Calculated properties

Calculations on PdSe2 (Pa-3) (+4.5% biaxial strain in the (001) plane) with rVV10 yield a density of 6.629 g/cm³, a mean distance to the nearest neighbour of 2.495 Å, a shortest distance from Se to its first shell of neighbours of 2.457 Å, a longest distance from Se to its first shell of neighbours of 2.774 Å and a strain normal to the (001) plane of -4.610 %. Measurements on unstrained PdSe2 (distorted pyrite-type orthorhombic, Pbca) find a density of 6.77 g/cm³.
Calculations on Rb2AgCrF6 (Fm-3m) (-3% uniaxial strain along [110]) with PBE yield a density of 4.428 g/cm³, a mean distance to the nearest neighbour of 2.202 Å, a shortest distance from F to its first shell of neighbours of 1.938 Å, a longest distance from F to its first shell of neighbours of 1.942 Å and a mean transverse strain of 1.121 %.
Calculations on zinc blende InP (ε$_{biax}$ = +1.2% in the (110) plane) with PBE yield a density of 4.530 g/cm³, a mean distance to the nearest neighbour of 2.583 Å, a shortest distance from In to its first shell of neighbours of 2.583 Å, a longest distance from In to its first shell of neighbours of 2.596 Å and a strain normal to the (110) plane of -0.750 %. As measured, unstrained InP (cubic, F-43m) has a density of 4.79 g/cm³.
With PBE+D3(BJ), we obtain for SnZnO$_2$ (P4mm, No. 99) a density of 5.350 g/cm³, a mean distance to the nearest neighbour of 2.075 Å, a lattice constant a of 3.888 Å, a lattice constant c of 4.437 Å and a mean distance from the Zn site to its 4 nearest neighbours of 2.021 Å.